orthorhombic Sr₃Fe₂O₅ (Immm), (010) face, thickness t = 3.8 Å / DFT (PBEsol) / net moment 0.80 μB/atom
3R-TaS2 (R3m), sheet, 1 layer / DFT (LDA) (remark: doubtful: it includes the strain energy of another functional's geometry) / energy of formation -1.16 eV/atom
trigonal Al₂Ni (P-3m1) / DFT (PBEsol) / lattice constant a 2.779 Å / lattice constant c 6.061 Å / density 4.616 g/cm³ / mean distance to the nearest neighbour 2.453 Å / mean distance from Ni to its 6 nearest neighbours 2.453 Å
trigonal B₂NP (P3m1), (11-20) face, thickness t = 8.6 Å / DFT (PBEsol) / calculated band gap 0.74 eV
molybdenum monocarbide, (10-10)-oriented film, thickness of about 10 Å, with substitution of the outermost C by P / DFT (PBE) / mean distance to the nearest neighbour 2.176 Å / height between the outermost atoms 10.25 Å / distance from a replaced site to the nearest atom of the rest of the film 2.512 Å
trigonal ordered In₀.₅Ga₀.₅As (P3m1), lead replacing gallium, 1 out of 9 / optB88-vdW / calculated gap between filled and empty levels 0.000 eV
SnBiSbSe₄, germanium replacing bismuth in a sheet, 1 out of 4 / MACE-MPA-0 (machine-learned potential) / substitution energy 0.39 eV
trigonal Co₂NiAl₃ (P-3m1) / DFT (PBE) / calculated band gap 0.00 eV
FePSe3 (R-3), sheet, 1 layer / PBE+D3(BJ) (remark: doubtful) / electron affinity 4.55 eV
K4ICl3 (Pm-3m), neutral O interstitial, 32-atom cell / DFT (r2SCAN) / largest shift of a host atom 0.573 Å
rhombohedral ordered Ga₀.₅Al₀.₅P (R3m), neutral aluminum on the gallium site (site 1 of 2), 32-atom supercell under -2.4% (0001) biaxial strain ({111} of the parent cubic lattice), pure-element chemical potentials / DFT (PBE) (remark: doubtful: it includes the strain energy of another functional's geometry) / defect formation energy -0.48 eV
triclinic Si₃GeN₄O₂ (P1) / HSE06@PBE / calculated band gap 5.88 eV